DFT results

crystal & space group & theory & density of states within about 0.4 eV of the Fermi level [states/eV per atom] \\
\hline
Be$_{12}$Ta & I4/mmm & r2SCAN+rVV10 & 0.178 \\